1. tetragonal NbPb2InO6 [P4/mmm, tetragonal]: PBEsol (remark: doubtful) harmonic average of the effective mass of holes over crystal directions 0.660 m_0
2. trigonal GeBi3SbTe7 [P3m1, trigonal], (0001) plane strained biaxially by -1.5%: LDA harmonic average of the effective mass of holes over crystal directions 0.067 m_0
3. rhombohedral NaH6TeO6F [R3, rhombohedral], under uniaxial strain of -1.6% in the [0001] direction: PBEsol (remark: doubtful) harmonic average of the effective mass of holes over crystal directions 5.197 m_0
4. Na5SrCaP3 [I-4m2]: revPBE+D3(BJ) harmonic average of the effective mass of holes over crystal directions 0.842 m_0
5. tetragonal TeI2 (tellurium diiodide) [P42/mnm, tetragonal]: r²SCAN+D3(BJ) harmonic average of the effective mass of holes over crystal directions 0.842 m_0
6. monoclinic WNa3N3 [Cc, monoclinic]: PBE (remark: doubtful) harmonic average of the effective mass of holes over crystal directions 3.253 m_0
7. K2NiF4-type Ca2SiO4 [I4/mmm], +2% biaxial strain in the (110) plane: vdW-DF-cx (remark: doubtful) harmonic average of the effective mass of holes over crystal directions 1.108 m_0
8. orthorhombic Al3B5N8 [Pmm2, orthorhombic], external pressure of 3 GPa: vdW-DF-cx harmonic average of the effective mass of holes over crystal directions 1.387 m_0